DFT results

Within DFT (LDA), rocksalt YBi (space group Fm-3m, cubic) is found to have a bulk modulus K of 63 GPa.